First-principles data

- ZnCdMg2Te4 (space group P-4m2), under biaxial strain of +3% in the (110) plane: N12-SX computed band gap 2.2 eV